Calculated properties

HSE06+D3 run on CaSrI₄ [P2/m] finished: shortest distance from I to its first shell of neighbours = 3.154 Å, longest distance from I to its first shell of neighbours = 3.280 Å
HSE06+D3 run on GaBrI₂ [C2/m] finished: shortest distance from I to its first shell of neighbours = 2.472 Å, longest distance from I to its first shell of neighbours = 2.481 Å
DFT (r2SCAN) run on CaK₂IBr₃ [Cm] finished: shortest distance from I to its first shell of neighbours = 3.110 Å, longest distance from I to its first shell of neighbours = 3.110 Å